compound	symmetry	functional	remark	formation energy [eV per atom]
hexagonal LaTaSi₃	#194	HSE06 hybrid DFT	doubtful: it includes the strain energy of another functional's geometry	-0.67
cubic TaRuFeAl	#216	r2SCAN+rVV10	-	-0.53
hexagonal Nb₂Fe₃Al	#194	optB88-vdW	doubtful: it includes the strain energy of another functional's geometry	-0.26
orthorhombic Li₂TlCl₃	#71	mBEEF	doubtful: it includes the strain energy of another functional's geometry	-1.76
orthorhombic BaSr₂Ag₁₂	#69	GAM	doubtful: it includes the strain energy of another functional's geometry	0.14
monoclinic Cu₃In₂GaSe₆	#5	DFT (PBEsol)	-	-0.43
cubic ZrRhCuIn	#216	DFT (PBEsol)	-	-0.47
cubic Rb₃CoH₆	#225	HSE06 hybrid DFT	-	-0.24
hexagonal Sc₄SnC₂Se	#187	r2SCAN+D3(BJ)+SOC	doubtful: it includes the strain energy of another functional's geometry	-1.15
SrS3	P-421m	r2SCAN meta-GGA	-	-1.21
W4Pt4Ag3Au	I4mm	DFT (PBEsol)	-	-0.14
tetragonal WMo₂Cr	#123	HSE06 hybrid DFT	doubtful: it includes the strain energy of another functional's geometry	0.31